According to r2SCAN+rVV10, the reaction Si-O + HBr → Si-Br + H-O of one molecule with one Si-O bond in amorphous SiO2 of ordinary density, built by bond switching (at one 1.62 Å bond picked for a low transition state, with the attacked Si bonded to 4 O, and the leaving O to 2 Si at an angle of 122° to the bond, with the molecule beside it, before it reacts) (remark: the glass is a bond-switching model) has a r(Si_attacked–O_leaving) of 1.64 angstrom, a separation between the Si under attack and the incoming molecule's Br of 3.56 angstrom, a separation between the incoming molecule's Br and the transferred H of 1.44 angstrom and an O(leaving)–H(transferred) distance of 1.83 angstrom.
According to r2SCAN+rVV10, the reaction Si-O + HCl → Si-Cl + H-O of one molecule with one Si-O bond in Si4O5N2 in the amorphous state (with the unreacted molecule next to a single site chosen for low TS energy (bond length 1.63 Å, attacked Si bound to 3 O and 1 N, leaving O bound to 2 Si at 131° to the bond)) (remark: a learned potential made the glass) has a r(Si_attacked–O_leaving) of 1.63 angstrom, a separation between the Si under attack and the incoming molecule's Cl of 3.74 angstrom, a separation between the incoming molecule's Cl and the transferred H of 1.30 angstrom and an O(leaving)–H(transferred) distance of 3.44 angstrom.